First-principles data

* beta-gallium oxide, lithium-for-gallium substitution, charge +1, spin 3/2, on the Ga site with 4 O at a mean 1.84 Å, about Cs symmetry, nucleus: Ga with 6 O at 1.93 to 2.06 Å, 4.39 Å from the atom with the most spin, mean of 2 alike: DD-PBE0 on HSE06 geometries (remark: the ground state is unsure; the isotropic part lacks core polarization) isotropic hf interaction constant a of ⁶⁹Ga -18.9 MHz, Ga-69 dipolar hyperfine constant A_dip (A∥ = A_iso + 2A_dip) -0.21 MHz
* wurtzite GaN (P63mc), Sc on Ga's site next to interstitial N, charge +2, spin 1/2, about Cs symmetry, nucleus: Ga with 4 N at 1.94 to 1.96 Å, 3.57 Å from the atom with the most spin: DFT-HSE06 (remark: the isotropic part lacks core polarization) isotropic hf interaction constant a of ⁶⁹Ga -6.11 MHz, Ga-69 dipolar hyperfine constant A_dip (A∥ = A_iso + 2A_dip) -0.29 MHz